Relaxed structures from a DFT study of N on O's site near the interface of amorphous HfO2 on amorphous InGaZn4O7

They can include metastable forms and reference structures, such as a clean host or a free molecule. Learned potentials proposed many of the starting structures, and made any amorphous part.

A periodic cell (Ga22Hf80In22NO313Zn88, net moment 1 μB), relaxed in HSE06:
526
Lattice="11 11 0 -11 11 0 0 0 26.5684" pbc="T T T"
O 4.408 8.602 0.056
O -6.605 8.671 0.081
O -0.013 6.978 0.502
O 2.979 6.442 0.613
O 2.996 17.531 0.634
O -0.033 18.084 0.554
O -1.204 9.296 0.699
O -4.204 9.012 0.838
In 1.491 2.447 0.871
O 6.792 9.002 0.863
In 3 13.973 0.857
O -1.281 20.488 0.887
Zn 0.167 10.822 0.976
Zn -3.643 7.124 1.07
Zn -3.641 18.122 1.091
Zn 0.171 21.764 1.067
O -4.826 5.549 1.31
Zn 2.849 8.374 1.32
O -4.811 16.581 1.272
Zn -8.121 8.415 1.365
Zn 5.959 12.749 1.381
O 1.632 15.435 1.411
O 1.336 4.416 1.472
O 1.825 9.945 1.544
In -2.834 10.457 1.468
O -5.919 11.036 1.505
O 5.104 10.989 1.516
Zn -5.811 12.919 1.456
O -9.165 9.948 1.631
In 8.009 10.52 1.558
Zn 4.393 5.92 1.939
O -0.157 1.566 2.033
N -1.272 11.872 1.969
Zn 4.448 17.102 1.955
Zn -0.775 7.857 2.121
Zn 3.269 11.022 2.24
Zn -0.791 18.908 2.192
Zn -7.724 11.01 2.349
O 7.765 12.431 2.342
Zn 5.555 9.181 2.449
O 5.138 14.263 2.419
Zn -5.383 9.237 2.46
O -8.353 12.87 2.523
O -5.898 14.498 2.468
O 2.584 12.868 2.558
O -2.201 4.08 2.694
Zn -4.201 4.317 2.694
O -2.544 7.214 2.726
O 4.256 7.834 2.734
O -2.181 15.018 2.677
Zn -4.162 15.348 2.655
Ga -1.716 2.343 2.788
O -6.703 7.904 2.813
O -2.537 18.218 2.762
Ga -2.051 13.242 3.072
Zn 1.422 5.204 3.192
Zn 1.559 16.224 3.168
O -3.801 9.945 3.416
O 7.088 9.926 3.536
O 0.083 6.514 3.65
O 0.173 17.499 3.642
Zn 0.973 1.86 3.734
O 3.372 5.539 3.653
O -3.709 12.814 3.744
Zn 1.023 12.993 3.723
O 3.533 16.519 3.654
O -0.697 9.154 3.886
In -7.355 14.353 3.889
O -0.706 20.146 3.925
O 4.022 10.559 4.04
In 3.789 14.299 3.953
In -2.014 5.681 4.098
O -6.857 10.626 4.096
In -1.998 16.654 4.097
Zn -2.719 8.643 4.328
Zn -4.966 11.367 4.28
O 1.614 3.589 4.427
Ga 3.712 7.218 4.431
Zn 8.229 8.62 4.411
Zn 5.829 11.183 4.394
O -1.047 1.849 4.508
O -0.795 12.919 4.483
O 1.79 14.64 4.468
Ga 3.744 18.204 4.511
O -4.009 4.874 4.578
O 2.212 8.367 4.638
O -3.962 15.876 4.567
O 2.257 19.398 4.634
Zn -0.756 10.927 4.682
Zn 10.174 10.912 4.731
Ga 0.419 7.941 4.772
Ga 0.465 18.942 4.774
O 5.096 13.094 5.05
O -9.666 11.326 5.107
O 1.343 11.336 5.109
Zn -4.344 14.089 5.149
Ga -8.165 10.089 5.217
Ga 2.766 10.053 5.221
O -6.131 13.333 5.16
O -2.747 7.186 5.62
O 5.077 7.487 5.591
Zn 6.453 14.368 5.591
O -5.902 7.47 5.69
O -2.766 18.145 5.658
O -1.039 4.938 5.841
O -0.966 15.955 5.825
Zn 1.02 15.741 5.949
Zn 0.959 4.685 5.956
Zn -4.571 17.099 6.001
Zn -1.419 3.029 6.117
Zn -4.498 6.166 6.078
O 8.929 10.417 6.121
O -2.015 10.485 6.086
Zn -1.354 14.063 6.172
O -4.913 10.942 6.301
O 6.061 10.864 6.368
O 2.31 17.073 6.426
O 2.198 6.013 6.518
O 0.024 7.937 6.556
O 0.059 18.922 6.558
Ga 1.21 1.349 6.676
Zn -5.572 9.085 6.735
Zn -6.308 12.339 6.748
Ga 1.22 12.364 6.669
Zn 5.386 8.989 6.77
Zn 4.707 12.277 6.784
O 7.798 13.417 6.769
O -3.139 13.45 6.754
O 0.439 2.971 6.949
O -7.592 9.601 6.914
O 3.402 9.615 6.907
Ga -3.251 11.539 6.926
O 0.509 14.016 6.948
O 5.353 15.524 6.906
Ga 7.723 11.505 6.961
O -5.617 15.741 7.025
In -1.565 6.58 7.295
In -1.554 17.561 7.311
Zn -0.798 9.589 7.365
O -8.131 12.169 7.444
O 2.884 12.189 7.432
Zn -0.796 20.556 7.37
Zn 3.702 16.303 7.535
Zn 3.67 5.314 7.55
O 0.146 0.275 7.727
Zn 1.832 7.521 7.712
O 0.146 11.317 7.727
Zn 1.909 18.566 7.663
O -3.388 5.554 7.978
O -3.226 16.474 8.107
In -4.375 14.672 8.332
O 6.348 8.329 8.367
O -4.636 8.39 8.352
Ga -8.305 10.469 8.486
Ga 2.691 10.454 8.481
O 5.275 13.023 8.511
O -5.721 13.053 8.489
In 6.56 14.695 8.478
Zn 0.654 3.904 8.741
O -0.327 5.595 8.71
O -1.599 8.414 8.748
O -3.274 11.28 8.737
O -0.249 16.626 8.723
O 1.445 9.1 8.811
O 7.717 11.246 8.763
Zn 0.694 14.925 8.753
O -1.592 19.395 8.755
O 1.493 20.078 8.839
O 3.531 17.895 8.909
O 2.601 4.137 8.977
O 3.453 6.927 8.954
O 2.653 15.149 8.959
Zn 3.347 13.347 9.22
Zn -7.647 13.361 9.211
Ga 0.271 0.925 9.455
Zn -6.348 8.384 9.452
Zn 4.645 8.351 9.485
Ga 0.277 11.938 9.459
In -4.248 6.501 9.607
O -6.778 10.274 9.62
O 4.212 10.253 9.623
Zn 5.762 11.536 9.633
Zn -5.233 11.575 9.614
In -4.255 17.43 9.613
O -0.309 2.589 9.815
In 7.71 9.325 9.811
In -3.275 9.379 9.795
O 2.073 11.755 9.842
O -0.256 13.613 9.824
O -8.938 11.762 9.851
O -5.646 15.923 10.106
O 5.398 15.911 10.062
In -0.056 8.969 10.303
In -0.053 19.949 10.29
Ga -0.714 5.948 10.446
O -0.863 10.904 10.403
O 10.142 10.877 10.397
Zn -2.724 12.378 10.433
Zn 8.283 12.35 10.427
O -3.612 14.137 10.383
O 7.379 14.117 10.413
In 3.327 5.505 10.498
In 3.348 16.514 10.498
Ga -0.72 16.94 10.45
O -2.559 6.139 10.862
O -4.917 8.019 10.855
O 6.081 7.98 10.865
O -2.554 17.139 10.902
O 0.534 7.146 11.048
O -6.897 13.085 11.044
O -4.07 11.004 11.089
O 6.925 10.982 11.102
O 4.091 13.092 11.057
O 0.518 18.144 11.081
Zn -5.4 14.356 11.346
Zn 5.589 14.338 11.396
O -2.047 8.895 11.489
In -7.645 10.993 11.541
In 3.341 10.982 11.546
O -2.058 19.875 11.494
Zn -2.557 4.284 11.608
Zn -2.568 15.276 11.623
O -0.566 4.572 11.687
O -0.565 15.572 11.704
Zn -0.222 2.639 11.772
Zn -0.223 13.645 11.782
O -9.379 9.818 11.942
O 1.602 9.806 11.931
O 2.301 4.605 12.106
O 3.72 6.904 12.133
O 2.317 15.615 12.106
O 3.725 17.94 12.075
Zn 2.061 7.956 12.172
Zn 9.424 10.626 12.241
Zn 2.062 18.964 12.163
Zn -1.565 10.637 12.265
O -1.902 12.613 12.307
O 9.09 12.608 12.289
Zn -8.224 13.679 12.401
Zn 2.754 13.677 12.409
Zn -2.69 7.409 12.526
Zn -2.685 18.389 12.549
Ga -5.821 7.974 12.563
Ga 5.185 7.952 12.569
O 4.719 9.735 12.591
O -6.257 9.762 12.601
Zn -4.594 10.8 12.947
Zn 6.37 10.793 12.945
O 1.04 1.842 12.965
O 1.028 12.835 12.98
Zn 0.577 5.447 13.061
Zn 0.55 16.465 13.075
O -5.836 15.006 13.173
O 5.134 15.023 13.186
O 6.554 7.043 13.436
O -4.444 7.06 13.408
O -2.831 4.109 13.525
O 3.727 11.939 13.466
O -7.262 11.957 13.462
Zn 3.512 5.127 13.619
O -2.803 15.113 13.561
Zn -9.945 10.872 13.685
Zn 1.056 10.864 13.701
Zn 3.464 16.096 13.675
O 1.381 7.128 13.778
O -4.433 12.624 13.798
O 6.529 12.633 13.776
Ga 8.258 13.281 13.844
O 1.404 18.13 13.778
Zn -4.516 5.117 13.942
O -1.453 6.666 13.853
O -0.791 9.98 13.913
Ga -2.709 13.284 13.876
O -1.436 17.67 13.893
O -0.79 20.982 13.878
Zn -4.496 16.094 13.97
Zn -0.266 8.114 14.349
O -3.805 9.614 14.305
O 7.161 9.607 14.295
Zn -0.243 19.135 14.328
O 2.972 3.211 14.412
O 2.944 14.193 14.415
O -0.072 4.255 14.605
Zn -6.91 10.278 14.611
Zn 4.077 10.265 14.619
O -0.07 15.271 14.641
O -6.475 8.217 14.731
O 4.522 8.221 14.749
Hf 4.8 13.245 14.694
Hf -6.173 13.251 14.673
O -8.806 9.748 14.899
O 2.184 9.728 14.893
Hf 1.148 2.697 14.967
Hf 1.119 13.68 14.994
O 9.285 12.526 15.164
O -1.673 12.554 15.209
Hf -1.74 5.245 15.289
O 3.114 5.768 15.431
Hf 2.579 7.721 15.412
Hf -2.229 10.314 15.426
Hf 8.742 10.34 15.37
Hf -1.717 16.267 15.35
Hf 2.589 18.732 15.414
Hf -4.466 7.866 15.518
Hf 6.506 7.855 15.534
O 3.087 16.769 15.48
O -3.747 5.899 15.583
O 0.97 11.845 15.611
O -10.037 11.873 15.599
O -3.732 16.907 15.618
O -6.215 11.706 16.02
O 4.771 11.697 16.027
O -5.882 14.784 16.039
O -2.509 8.342 16.118
O 5.075 14.774 16.06
O -2.529 19.358 16.111
O -2.835 3.756 16.192
O 0.647 7.955 16.162
O -2.809 14.78 16.245
O 0.651 18.967 16.153
O -3.442 11.473 16.572
O 7.539 11.463 16.561
O -0.754 21.01 16.618
O -0.751 9.986 16.724
O 1.827 3.317 16.799
O 1.815 14.309 16.813
Hf -9.696 10.277 16.854
Hf 1.305 10.257 16.881
O -5.594 6.584 17.009
O 5.387 6.577 17.025
O -5.109 9.116 17.006
O 5.877 9.106 17.032
Hf 3.383 4.63 17.098
O -1.226 6.001 17.052
O -1.18 17.037 17.134
O -8.092 8.763 17.191
O 2.911 8.778 17.175
Hf -2.263 13.091 17.234
Hf 8.732 13.085 17.197
Hf 3.368 15.637 17.157
Hf -4.403 4.734 17.35
Hf -4.409 15.728 17.373
Hf -0.908 19.047 17.447
Hf -0.861 7.967 17.512
Hf -5.148 11.078 17.664
Hf 5.846 11.071 17.67
O -0.76 3.5 18.022
O -9.064 11.696 18.073
O 1.909 11.693 18.092
O -0.755 14.523 18.066
Hf -6.504 7.934 18.171
Hf 4.463 7.941 18.184
O -0.866 1.033 18.293
O 2.951 6.224 18.282
O -0.862 12.047 18.331
O -3.757 13.871 18.34
O 7.251 13.868 18.311
O 2.998 17.239 18.37
Hf 0.899 2.3 18.489
Hf 0.897 13.31 18.518
O -6.128 15.264 18.488
O 4.901 15.298 18.502
O 0.331 20.382 18.627
O -3.309 5.835 18.729
O 0.424 9.279 18.696
O -3.317 16.832 18.761
O -2.227 8.655 18.937
O -2.242 19.659 18.919
O -6.258 9.88 18.967
O 4.711 9.9 18.981
O -3.52 11.283 19.033
O 7.477 11.27 19.022
Hf -1.428 5.095 19.148
O 2.298 3.792 19.199
O 0.16 6.647 19.161
O -5.913 12.487 19.211
O 5.112 12.506 19.214
O 2.33 14.814 19.189
Hf -1.44 16.103 19.201
O 0.312 17.843 19.345
Hf -1.664 10.607 19.581
Hf 9.348 10.606 19.558
O -5.389 7.411 19.841
O 5.622 7.419 19.817
Hf 1.811 5.683 20.015
Hf -6.831 14.229 20.07
Hf 4.205 14.264 20.089
Hf 1.84 16.661 20.113
Hf -3.344 7.65 20.271
Hf -3.806 12.984 20.318
Hf 7.21 12.992 20.285
Hf -3.349 18.649 20.255
O -2.354 3.607 20.373
O -2.353 14.633 20.395
Hf 1.056 19.745 20.355
O 0.622 1.976 20.496
O 2.747 7.592 20.546
Hf 1.154 8.91 20.481
O 0.594 13.051 20.528
O -8.599 10.276 20.568
O 2.405 10.447 20.575
Hf -6.643 10.966 20.556
Hf 4.373 11.017 20.566
O -0.069 4.634 20.729
O 2.71 18.529 20.723
O 8.967 12.106 20.849
O -0.068 15.682 20.753
O -2.049 6.364 20.94
O -2.04 12.122 20.875
O -2.02 17.396 20.931
O -0.133 21.316 21.033
O 3.552 5.008 21.125
O -0.139 10.411 21.06
O -5.118 14.409 21.097
O 5.924 14.432 21.099
O -7.686 12.652 21.167
O 3.352 12.739 21.163
O -2.66 9.521 21.295
O 8.339 9.505 21.286
O 3.508 15.905 21.266
O -4.851 11.523 21.448
Hf -0.989 2.72 21.549
O 6.167 11.543 21.45
Hf 4.675 7.388 21.644
Hf -1.026 13.743 21.618
Hf -6.311 7.386 21.691
Hf -9.438 11.692 21.803
O -6.273 9.444 21.892
O 4.735 9.445 21.864
Hf 1.573 11.843 21.856
O -0.07 7.982 22.013
O -0.029 18.953 22.046
O -4.288 7.975 22.138
O 6.711 7.951 22.128
O 1.392 5.958 22.245
Hf -0.774 5.849 22.428
O 1.387 16.863 22.373
Hf -0.804 16.894 22.481
O 5.7 5.877 22.61
Hf 6.647 10.001 22.645
O -5.253 5.892 22.652
Hf -4.371 10.018 22.693
O -3.152 13.54 22.688
O 7.854 13.53 22.705
Hf -1.12 9.87 22.839
Hf -1.09 20.836 22.845
O -0.164 1.144 22.928
O 1.663 9.659 22.888
Hf -4.478 15.078 22.95
O 1.747 3.287 22.982
O -9.434 9.72 23
O -0.146 12.101 23.048
O 1.628 14.042 22.975
Hf 6.532 15.069 22.96
Hf 2.963 4.723 23.076
O -0.705 3.911 23.186
O -0.753 14.96 23.224
Hf 2.816 15.516 23.177
O 3.524 7.251 23.316
O -2.765 16.493 23.418
O 3.578 18.353 23.385
Hf 1.555 18.689 23.431
O -2.753 5.436 23.457
Hf 1.47 7.694 23.453
O 8.294 10.841 23.575
O -2.718 10.887 23.603
O 2.626 11.828 23.645
O -6.4 14.492 23.584
O 4.6 14.465 23.587
O -2.199 8.268 23.781
O -8.671 11.993 23.75
O -2.127 19.227 23.753
Hf -3.89 7.078 24.077
Hf -3.889 18.09 24.077
O 5.753 11.621 24.236
O -5.268 11.641 24.274
O -0.061 6.627 24.402
Hf 0.53 2.477 24.472
O -4.929 8.922 24.486
O 6.108 8.934 24.458
O -0.018 17.73 24.47
O -0.117 9.479 24.61
Hf 7.789 12.498 24.609
Hf -3.289 12.519 24.67
Hf 4.102 12.768 24.658
Hf 0.433 13.417 24.696
O 2.46 5.65 24.824
Hf -7 12.899 24.775
O -0.251 20.685 24.757
Zn -1.886 4.143 24.878
Hf 1.885 10.39 24.895
Zn -1.908 15.179 24.906
O 2.486 16.645 24.865
Hf -9.18 10.429 24.972
O 7.096 14.514 24.993
O -3.856 14.587 24.954
O -1.459 2.094 25.11
O 5.607 6.138 25.206
O -1.525 13.13 25.227
O -5.405 6.146 25.256
O 2.179 8.398 25.253
O 2.111 19.413 25.273
Hf 3.892 7.129 25.425
Hf -7.081 7.198 25.443
O 2.407 13.86 25.459
O 2.342 2.89 25.598
Hf -1.132 7.999 25.609
Hf -1.124 19.076 25.632
O -0.055 4.073 25.732
O -7.356 11.044 25.712
O -0.064 15.182 25.741
O 3.677 11.03 25.767
O -2.809 6.917 25.882
O 0.789 11.739 25.888
O -2.801 18.011 25.89
Hf -5.431 10.237 26.049
Hf 5.558 10.172 26.047
O 0.817 0.847 26.066
Zn -5.1 15.437 26.236
Zn 5.928 15.454 26.236
O -6.013 13.697 26.301
Hf 1.126 5.532 26.385
O -3.73 11.479 26.4
O 7.203 11.508 26.371
O 4.858 13.696 26.44
Hf 1.108 16.617 26.393
